Computed values

DFT (PBEsol) gives the (11-20) surface of Si4C [R-3m] (3.5 Å film) an E_surf of 0.8 J/m^2.